Computed values

formula, case, method, remark, result
amorphous In-Zn oxide (In:Zn = 1:1), "In atom (bonded to 6 O at 2.16 to 2.25 Å), defect-free, quenched sample 3", r2SCAN with semicore states, "such values missed their lab check, which had only other elements; a learned potential made the glass", ¹¹⁵In quadrupolar coupling constant C_Q 125 MHz
amorphous In2O3, "In atom (bonded to 5 O at 2.08 to 2.27 Å), defect-free, quenched sample 4", HSE06 on r2SCAN geometries, "such values missed their lab check, which had only other elements; a learned potential made the glass", ¹¹⁵In quadrupolar coupling constant C_Q -200 MHz
amorphous In-Ga-Zn oxide (In:Ga:Zn = 5:1:3), "In atom (bonded to 6 O; 3.17 Å from the defect) at an O vacancy holding two H (charge 0; as two H on metals; the missing O was bonded to 2 In and 1 Zn; nearest metals In at 2.1 Å, In at 2.1 Å, Zn at 2.2 Å, In at 3.2 Å and Zn at 3.2 Å)", LAK on r2SCAN geometries, "such values missed their lab check, which had only other elements; a learned potential made the glass", ¹¹⁵In quadrupolar coupling constant C_Q 77 MHz
a-InGaZnO4 at a low density of 4.75 g/cm³, "In atom (neighbours O at 2.10, 2.11, 2.15, 2.17 and 2.29 Å; nearest metal Zn at 3.02 Å; 2.97 Å from the defect) at interstitial H (charge +1; as a hydroxyl; nearest metals Ga at 2.5 Å, In at 2.8 Å, In at 2.9 Å, In at 3.0 Å and In at 3.0 Å)", HSE06 on r2SCAN geometries, "such values missed their lab check, which had only other elements; a learned potential made the glass; includes a lasting rearrangement of the glass", ¹¹⁵In quadrupolar coupling constant C_Q 303 MHz; asymmetry parameter η of the electric field gradient tensor 0.38
"amorphous mixed oxide of indium, gallium and zinc in the atomic proportions 10:1:1", "In atom (bonded to 6 O; 3.92 Å from the defect) at interstitial H (charge -1; as H on metal; nearest metals In at 1.8 Å, In at 2.7 Å, In at 2.7 Å, In at 3.1 Å and In at 3.1 Å)", DFT-r2SCAN, "such values missed their lab check, which had only other elements; a learned potential made the glass; usually not the lowest form at this charge", ¹¹⁵In quadrupolar coupling constant C_Q -224 MHz; asymmetry parameter η of the electric field gradient tensor 0.58
"amorphous mixed oxide of indium, gallium and zinc in the atomic proportions 2:1:1", "In atom (bonded to 5 O at 2.07 to 2.40 Å), no defects, quench #1", r2SCAN with semicore states, "such values missed their lab check, which had only other elements; a learned potential made the glass", ¹¹⁵In quadrupolar coupling constant C_Q 183 MHz
"amorphous mixed oxide of indium, gallium and zinc in the atomic proportions 4:1:1", "In atom (with a share of the trapped electrons; neighbours O at 2.14, 2.24, 2.27 and 2.31 Å; nearest metal Zn at 2.80 Å; 2.67 Å from the defect) at interstitial H (charge -1; as a hydroxyl; nearest metals In at 2.3 Å, Zn at 2.4 Å, In at 2.5 Å, Zn at 2.5 Å and In at 2.7 Å)", LAK on r2SCAN geometries, "such values missed their lab check, which had only other elements; a learned potential made the glass; it may ionize in a larger cell; metals trap two of the electrons, and in HSE06 such forms are almost never as stable as charge +1; the sign means little, as η is near 1", ¹¹⁵In quadrupolar coupling constant C_Q 224 MHz; asymmetry parameter η of the electric field gradient tensor 0.94
"amorphous mixed oxide of indium, gallium and zinc in the atomic proportions 3:1:1", "In atom (bonded to 6 O at 2.06 to 2.40 Å), no defects, quench #3", LAK on r2SCAN geometries, "such values missed their lab check, which had only other elements; a learned potential made the glass", ¹¹⁵In quadrupolar coupling constant C_Q -239 MHz
"amorphous mixed oxide of indium, gallium and zinc in the atomic proportions 3:1:2", "In atom (bonded to 5 O; to 6 O without the defect; 3.90 Å from the defect) at an O vacancy holding one H (charge +1; as H on metal; the missing O was bonded to 1 In, 1 Ga and 2 Zn; nearest metals Ga at 1.7 Å, In at 2.2 Å, Zn at 2.9 Å, Zn at 3.0 Å and Zn at 3.0 Å)", HSE06 on r2SCAN geometries, "such values missed their lab check, which had only other elements; a learned potential made the glass; includes a lasting rearrangement of the glass", ¹¹⁵In quadrupolar coupling constant C_Q -426 MHz
amorphous oxide of In and Zn in the atomic ratio 5:1, "In atom (bonded to 5 O at 2.01 to 2.20 Å), no defects, quench #1", HSE06 on r2SCAN geometries, "such values missed their lab check, which had only other elements; a learned potential made the glass", ¹¹⁵In quadrupolar coupling constant C_Q -202 MHz
"amorphous mixed oxide of indium, gallium and zinc in the atomic proportions 2:2:1", "In atom (bonded to 5 O; to 6 O without the defect; 2.80 Å from the defect) at interstitial H (charge -1; as a hydroxyl; nearest metals In at 2.5 Å, In at 2.7 Å, Ga at 2.8 Å, In at 2.8 Å and In at 2.9 Å)", HSE06 on r2SCAN geometries, "such values missed their lab check, which had only other elements; a learned potential made the glass; metals trap two of the electrons, and in HSE06 such forms are almost never as stable as charge +1", ¹¹⁵In quadrupolar coupling constant C_Q 327 MHz
amorphous In-Ga-Zn oxide (In:Ga:Zn = 4:2:3), "In atom (bonded to 6 O at 2.10 to 2.29 Å), defect-free, quenched sample 5", DFT-r2SCAN, "such values missed their lab check, which had only other elements; a learned potential made the glass", ¹¹⁵In quadrupolar coupling constant C_Q -157 MHz; asymmetry parameter η of the electric field gradient tensor 0.34